{"formula": "Sc5Pd2Ga5", "sg": "Immm, orthorhombic", "xc": "r2SCAN", "states at the Fermi level per eV per atom of its element (Sc 3d)": 0.86, "states at the Fermi level per eV per atom of its element (Pd 4d)": 0.29, "states at the Fermi level per eV per atom of its element (Ga 4s)": 0.024, "states at the Fermi level per eV per atom of its element (Ga 4p)": 0.50}
{"formula": "RbTlAu2I4", "sg": "I222", "xc": "HSE06", "calculated band gap [eV]": 3.11}